Simulation summary

| Compound | Space group | Case | Method | Result |
|---|---|---|---|---|
| orthorhombic Hf1 P2 S6 | Fdd2 | Cl_S, Wyckoff site 16b, x = 0.01, y = 0.27, z = 0.33, growth conditions minimizing the defect formation energy | r²SCAN+rVV10 with HSE06 band edges | formation energy with Fermi level in mid gap 0.98 eV |
| orthorhombic Cu1 Hf1 S3 Tl1 | Cmcm | (021)-oriented surface, top layer Cu, then S, from the bulk band edges | HSE06 hybrid DFT | ionization potential 5.10 eV |
| tetragonal Ag4 Cu3 F10 | I4/mmm | (001)-oriented surface, top layer AgF, then CuF2 and AgF and, on the other side, top layer CuF2, then Ag | r2SCAN meta-GGA | mean surface energy 0.50 J/m²; mean tensile surface stress averaged over directions 1.5 N/m |
| tetragonal copper(I) tetrabromoaluminate | P-42c | Br_i, μi fixed by the host's decomposition phases | r²SCAN+rVV10 with HSE06 band edges | formation energy with Fermi level in mid gap 1.56 eV |
| triclinic C24H32CuN4O6 | P-1 | (011)-oriented surface, top layer 2 H (out of C2H3), then O, H (out of 3 H), 2 H (out of 3 H), 2 H, C, N, C2H (out of C2H3) and 2 C, from the bulk band edges | r²SCAN+rVV10 | ionization potential 4.66 eV |
| Cu0.375Ag0.625InSe2 | I-42d | random-alloy phase | r²SCAN+rVV10 | volume 26.2 Å³ per atom |
| cubic F6 Ni3 O6 Sb4 | I-43m | (110)-oriented surface, top layer half a layer of Ni2F2, then Sb, from the bulk band edges | r²SCAN+U | ionization potential 6.32 eV |
| rhombohedral Ca1 O6 Rh1 Sr3 | R-3c | (02-21)-oriented surface, top layer O (out of SrCaO2), then O and Sr, from the bulk band edges | HSE06 hybrid DFT | electron affinity 3.84 eV |